Calculated properties

| Formula | Space group | System | Method | Remark | Electron affinity [eV] |
|---|---|---|---|---|---|
| NaRhS$_{2}$ | No. 164 | (11$\bar{2}$0) surface, slab thickness = 7.2 Å | r2SCAN | - | 4.22 |
| TlCrOsO6 | P312 | (11-20) surface, 10.2 Å film | HISS | - | 6.53 |
| CaAgSb | Pnma | (010) surface, 9.1 Å film | r2SCAN | - | 3.14 |
| InGaWO6 | P-421m | (100) surface, 9.4 Å film | r²SCAN+rVV10 | - | 5.64 |
| YLuO$_{3}$ | No. 148 | (10$\bar{1}$1) surface, slab thickness = 9.3 Å | PBEsol | - | 1.84 |
| Ba$_{2}$In$_{2}$O$_{5}$ (barium indium oxide) | No. 12 | (001) surface, slab thickness = 17.8 Å | optB86b-vdW | - | 3.87 |
| BaZn2Sb2 | Pnma | (010) surface, 4.5 Å film | LDA | - | 2.99 |
| SnTeS4 | C2/m | sheet, 2 layers | r²SCAN+D3(BJ) | - | 5.12 |
| OsBiSe | No. 14 | (010) surface, slab thickness = 12.8 Å | HISS | - | 4.42 |
| Hf$_{2}$NiSi$_{2}$ | No. 127 | (100) surface, slab thickness = 6.1 Å | r2SCAN | - | 3.84 |
| LaH$_{2}$I | No. 166 | freestanding sheet, number of layers: 1 | optB88-vdW | - | 3.82 |
| CaTiF6 | - | (001) film, about 8 Å thick, with Cl for the outermost F | LDA | - | 5.10 |
| WSSe | No. 58 | freestanding sheet, layer count 3 | rev-vdW-DF2 | - | 4.08 |
| CdHgZnS3 | P21 | (100) surface, 12.0 Å film | PBEsol | - | 4.47 |
| Mg$_{2}$Nb$_{2}$O$_{7}$ | No. 12 | (010) surface, slab thickness = 13.1 Å | r2SCAN | - | 3.28 |
| InNbO$_{3}$ | - | neutral v$_\text{In}$ in a sheet, 30-atom supercell | r2SCAN | doubtful | 4.69 |
| Tl2O | R-3m | sheet, 4 layers | rev-vdW-DF2 | - | 4.04 |
| Ba$_{2}$InPbP | No. 11 | (010) surface, slab thickness = 9.5 Å | PBEsol | - | 3.16 |
| SrMg$_{2}$Bi$_{2}$ | No. 12 | (110) surface, slab thickness = 9.0 Å | v2-sregTM | - | 3.57 |
| Sr4O3F2 | C2/m | (010) surface, 3.6 Å film | HSE06 | - | 1.05 |
| CdZn$_{2}$S$_{2}$Se | No. 160 | (11$\bar{2}$0) surface, slab thickness = 9.8 Å | r²SCAN+D4 | - | 3.73 |
| TaMo₃ReS₁₀ | Cm | nanosheet, 1 monolayer | vdW-DF-cx | - | 4.73 |
| ordered AuBr$_{0.5}$I$_{0.5}$ | - | freestanding sheet | WC | doubtful | 2.59 |
| Rb2CuVS4 | Fddd | (010) surface, 16.6 Å film | r²SCAN+D3(BJ)-ATM | - | 3.71 |